Calculated properties

amorphous InGaZnO4 of low density (5.24 g/cm³), In atom (with a share of the trapped electrons; neighbours O at 2.06, 2.14 and 2.17 Å; nearest metal In at 2.84 Å; 1.57 Å from the defect) at an O vacancy holding one H (charge -1; as H on metal; the missing O was bonded to 2 In and 1 Zn; nearest metals In at 1.6 Å, In at 1.8 Å, Zn at 2.2 Å, Zn at 2.6 Å and In at 3.4 Å)
functional: HSE06 on r2SCAN geometries
remark: such values missed their lab check, which had only other elements; a learned potential made the glass; metals trap two of the electrons, and in HSE06 such forms are almost never as stable as charge +1
quadrupole coupling C_Q of ¹¹⁵In: 315 MHz
field-gradient asymmetry η: 0.29